Simulation summary

rev-vdW-DF2 gives SiHCl$_3$* → SiCl$_3$* + H* on I-precovered, Si-terminated NbSi$_2$(10$\bar{1}$2) (5.2 I/nm²) (1.53 nm² cell) (remark: this method missed its lab check on clean surfaces' barriers; the clean surface's value is doubtful; it binds differently on the clean surface) an E$_{TS}$(covered) − E$_{TS}$(clean), both relative to the gas phase of 0.63 eV.
optB88-vdW//rev-vdW-DF2 predicts that the CuAl$_2$(001) surface reaction N(CH$_3$)$_2$* → CH$_3$NCH$_2$* + H* (θ phase, Al-terminated slab, 13.7 at./nm² of preadsorbed O) (1.46 nm² cell) (remark: the same calculation in rev-vdW-DF2 missed its lab check on clean surfaces' barriers; the layer has a lower arrangement that the search missed; the barrier may be too high, as the path starts above the reactants' lowest state; the surface itself rearranges; counts from the reactant's rearranged layer; the top may be too high, as its layer is in a higher form than the reactant's; may include a further rebuilding of the surface) has an E$_{TS}$(covered) − E$_{TS}$(clean), both relative to the gas phase of 0.17 eV.
rev-vdW-DF2 gives the reaction Mo((CH3)3CN)2Cl2* + O* → Mo(CH3C(CH2)(CH3)N)((CH3)3CN)Cl2* + OH* on Mo(110) precovered with 9.1 O per nm² (1.75 nm² cell) (remark: this method missed its lab check on clean surfaces' barriers; the clean surface's cell may differ in width) an E$_{TS}$(covered) − E$_{TS}$(clean), both relative to the gas phase of 2.28 eV.
RPBE//rev-vdW-DF2 gives the reaction TiCpCl3* → TiCpCl2* + Cl* on Al-terminated γ-TiAl(110) precovered with 3.7 CH3CH(CH2)CH3 per nm² (1.37 nm² cell) (remark: the barrier may be too high, as the path starts above the reactants' lowest state; the surface itself rearranges; the layer rearranges into a higher form than its reference, and a lower one may exist; may include a further rebuilding of the surface; it binds differently on the clean surface; the clean surface's value is doubtful) an E$_{TS}$(covered) − E$_{TS}$(clean), both relative to the gas phase of 2.16 eV.
optB88-vdW//rev-vdW-DF2 gives the decomposition of AlCl3* to AlCl2* + Cl* over Al/Ir-terminated IrAl(110) in the presence of coadsorbed PF3 (2.9 nm⁻²) (simulation cell of 1.02 nm² in the surface plane) (remark: the same calculation in rev-vdW-DF2 missed its lab check on clean surfaces' barriers; the clean surface's value is doubtful) an E$_{TS}$(covered) − E$_{TS}$(clean), both relative to the gas phase of -0.03 eV.
RPBE//rev-vdW-DF2 predicts that the reaction MoOBr* → MoBr* + O* on Si-terminated Mo3Si(110) precovered with 8.9 O per nm² (1.35 nm² cell) (remark: the layer has a lower arrangement that the search missed; the layer rearranges into a higher form than its reference, and a lower one may exist) has an E$_{TS}$(covered) − E$_{TS}$(clean), both relative to the gas phase of 0.30 eV.
rev-vdW-DF2 gives the reaction Ru(acac)2(CO)2* + O* → Ru(acac)2(CO)* + CO2* on Ru(0001) precovered with 7.5 O per nm² (1.59 nm² cell, acac: acetylacetonate) (remark: this method missed its lab check on clean surfaces' barriers; only an estimate, as no saddle converged; the clean surface's cell may differ in width; the clean surface's value is doubtful) an E$_{TS}$(covered) − E$_{TS}$(clean), both relative to the gas phase of 2.25 eV.
RPBE//rev-vdW-DF2 predicts that the reaction RhCp(CO)2* → Rh(cyclo[CCHCHCHCH])(CO)2* + H* on Rh(211) precovered with 7.3 CO per nm² (1.78 nm² cell) (remark: the barrier may be too high, as the path starts above the reactants' lowest state; the clean surface was searched harder than the layer) has an E$_{TS}$(covered) − E$_{TS}$(clean), both relative to the gas phase of 2.82 eV.
RPBE//rev-vdW-DF2 predicts that the decomposition of AlCl3* to AlCl2* + Cl* over Al/Co-terminated CoAl(110) in the presence of coadsorbed CH2CHCH2 (3.3 nm⁻²) (simulation cell of 0.91 nm² in the surface plane) (remark: the barrier may be too high, as the path starts above the reactants' lowest state; the saddle has no imaginary mode on a rigid slab; the layer rearranges into a higher form than its reference, and a lower one may exist; the clean surface's value is doubtful) has an E$_{TS}$(covered) − E$_{TS}$(clean), both relative to the gas phase of 0.53 eV.
rev-vdW-DF2 predicts that the reaction Ir(MeCp)(cod)* → Ir(cyclo[C(CH2)CHCHCHCH])(cod)* + H* on Ir(211) precovered with 7.7 O per nm² (1.82 nm² cell, cod: 1,5-cyclooctadiene) (remark: this method missed its lab check on clean surfaces' barriers; it binds differently on the clean surface) has an E$_{TS}$(covered) − E$_{TS}$(clean), both relative to the gas phase of 2.58 eV.
rev-vdW-DF2 gives the reaction SiH3CH3* → CH3* + SiH3* on Si-terminated CoSi2(111) precovered with 1.3 iPr-amd per nm² (1.49 nm² cell, iPr-amd: N,N'-diisopropylacetamidinate) (remark: this method missed its lab check on clean surfaces' barriers; the clean surface's cell may differ in width; it binds differently on the clean surface) an E$_{TS}$(covered) − E$_{TS}$(clean), both relative to the gas phase of 0.08 eV.
r2SCAN+rVV10//rev-vdW-DF2 predicts that the reaction TiCpCl3* → TiCl3* + (Cp)* on Al-terminated Al3Ti(110) precovered with 7.1 CH3 per nm² (1.4 nm² cell) (remark: the same calculation in rev-vdW-DF2 missed its lab check on clean surfaces' barriers; the layer has a lower arrangement that the search missed; the program warned about an electronic state; the layer rearranges into a lower form than its reference; the search may have missed a lower arrangement of the layer; the layer is metastable; only an estimate, as no saddle converged; it binds differently on the clean surface; the clean surface's value is doubtful) has an E$_{TS}$(covered) − E$_{TS}$(clean), both relative to the gas phase of 3.39 eV.
optB88-vdW//rev-vdW-DF2 gives the reaction TaBr5* + H* → TaBr4* + HBr* on Al-terminated Al3Ta(110) precovered with 17.2 H per nm² (1.4 nm² cell) (remark: the same calculation in rev-vdW-DF2 missed its lab check on clean surfaces' barriers; the barrier may be too high, as the path starts above the reactants' lowest state; the layer rearranges into a higher form than its reference, and a lower one may exist; close to its periodic image, so may depend on the cell's size; the search may have missed a lower arrangement of the layer; may include a further rebuilding of the surface; the path's real top is probably higher; only an estimate, as no saddle converged; the clean surface's value is doubtful) an E$_{TS}$(covered) − E$_{TS}$(clean), both relative to the gas phase of 3.77 eV.
rev-vdW-DF2 gives the reaction Ni(CH2CHCH2)* → Ni(CH2CHCH)* + H* on Al/Ni-terminated NiAl(110) precovered with 6.4 Al(CH3) per nm² (0.94 nm² cell) (remark: this method missed its lab check on clean surfaces' barriers; the layer rearranges into a higher form than its reference, and a lower one may exist; it binds differently on the clean surface) an E$_{TS}$(covered) − E$_{TS}$(clean), both relative to the gas phase of 0.17 eV.
optB88-vdW//rev-vdW-DF2 predicts that the reaction (Cp)* → cyclo[CCHCHCHCH]* + H* on Si-terminated NiSi2(111) precovered with 7.8 O per nm² (1.15 nm² cell) (remark: the same calculation in rev-vdW-DF2 missed its lab check on clean surfaces' barriers; the layer has a lower arrangement that the search missed; the surface itself rearranges; counts from the reactant's rearranged layer; the search may have missed a lower arrangement of the layer; may include a further rebuilding of the surface) has an E$_{TS}$(covered) − E$_{TS}$(clean), both relative to the gas phase of 0.13 eV.
optB88-vdW//rev-vdW-DF2 gives the reaction Mo((CH3)3CN)2(N(CH3)2)2* → Mo((CH3)3CN)2(N(CH3)2)* + N(CH3)2* on Si-terminated tetragonal MoSi2(112) precovered with 4.8 CH3 per nm² (1.65 nm² cell) (remark: the same calculation in rev-vdW-DF2 missed its lab check on clean surfaces' barriers; the surface itself rearranges; the layer rearranges into a higher form than its reference, and a lower one may exist; the clean surface was searched harder than the layer; it binds differently on the clean surface) an E$_{TS}$(covered) − E$_{TS}$(clean), both relative to the gas phase of 3.90 eV.
optB88-vdW//rev-vdW-DF2 gives the reaction Sc(Me-amd)3* → Sc(CH3NC(CH3)NCH2)(Me-amd)2* + H* on Al/Sc-terminated Al3Sc(111) precovered with 6.9 H per nm² (2.03 nm² cell, Me-amd: N,N'-dimethylacetamidinate) (remark: the same calculation in rev-vdW-DF2 missed its lab check on clean surfaces' barriers; the layer rearranges into a higher form than its reference, and a lower one may exist; the search may have missed a lower arrangement of the layer; it binds differently on the clean surface) an E$_{TS}$(covered) − E$_{TS}$(clean), both relative to the gas phase of 0.80 eV.
optB88-vdW//rev-vdW-DF2 predicts that the reaction Si2H6* + F* → SiH3SiH2* + HF* on Si-terminated PtSi(011) (axes b < a < c) precovered with 5.1 F per nm² (1.58 nm² cell) (remark: the same calculation in rev-vdW-DF2 missed its lab check on clean surfaces' barriers; the surface itself rearranges; only an estimate, as no saddle converged; the clean surface's value is doubtful) has an E$_{TS}$(covered) − E$_{TS}$(clean), both relative to the gas phase of 1.44 eV.
RPBE//rev-vdW-DF2 predicts that Si$_3$H$_8$* + F* ⟶ SiH$_3$SiH$_2$SiH$_2$* + HF* over the Si-terminated C54-phase TiSi$_2$(111) slab precovered with 13.2 F atoms per nm² (1.36 nm² cell) (remark: the layer has a lower arrangement that the search missed; the barrier may be too high, as the path starts above the reactants' lowest state; the surface itself rearranges; the layer rearranges into a lower form than its reference; the search may have missed a lower arrangement of the layer; may include a further rebuilding of the surface; the layer is metastable; it binds differently on the clean surface) has an E$_{TS}$(covered) − E$_{TS}$(clean), both relative to the gas phase of 0.56 eV.
RPBE//rev-vdW-DF2 gives the reaction Ta(CH3)3Cl2* → Ta(CH3)2Cl2* + CH3* on Si-terminated TaSi2(10-12) precovered with 6.5 CH3 per nm² (1.53 nm² cell) (remark: the surface itself rearranges; the layer rearranges into a higher form than its reference, and a lower one may exist; it binds differently on the clean surface) an E$_{TS}$(covered) − E$_{TS}$(clean), both relative to the gas phase of 2.84 eV.
rev-vdW-DF2 predicts that the reaction H2O* + O* → 2 OH* on Al/Rh-terminated RhAl(110) precovered with 6.9 Al(CH3) per nm² (1.01 nm² cell) (remark: this method missed its lab check on clean surfaces' barriers; the surface itself rearranges; the layer rearranges into a higher form than its reference, and a lower one may exist; it binds differently on the clean surface) has an E$_{TS}$(covered) − E$_{TS}$(clean), both relative to the gas phase of 1.89 eV.
optB88-vdW//rev-vdW-DF2 gives the surface reaction RuCl2(CO)3(a) → RuCl2(CO)2(a) + CO(a) on Al-terminated RuAl(100) with H preadsorbed at 13.0 atoms nm⁻² (simulation cell of 1.07 nm² in the surface plane) (remark: the same calculation in rev-vdW-DF2 missed its lab check on clean surfaces' barriers; the barrier may be too high, as the path starts above the reactants' lowest state; the layer rearranges into a higher form than its reference, and a lower one may exist; the clean surface's value is doubtful) an E$_{TS}$(covered) − E$_{TS}$(clean), both relative to the gas phase of -0.32 eV.
rev-vdW-DF2 gives the dissociation of adsorbed IrF$_6$ into adsorbed IrF$_5$ and adsorbed F on the Si-terminated (011) surface of IrSi (b < a < c setting) precovered with 7.6 I per nm² (1.57 nm² cell) (remark: this method missed its lab check on clean surfaces' barriers; the layer rearranges into a higher form than its reference, and a lower one may exist; the clean surface's value is doubtful) an E$_{TS}$(covered) − E$_{TS}$(clean), both relative to the gas phase of 1.99 eV.
rev-vdW-DF2 predicts that the reaction Ru(PF3)2* → Ru(PF3)* + PF3* on Ru/Si-terminated CsCl-type RuSi(110) precovered with 6.2 P per nm² (0.97 nm² cell) (remark: this method missed its lab check on clean surfaces' barriers; the surface itself rearranges; the layer rearranges into a higher form than its reference, and a lower one may exist; the clean surface was searched harder than the layer; the clean surface's value is doubtful) has an E$_{TS}$(covered) − E$_{TS}$(clean), both relative to the gas phase of -0.27 eV.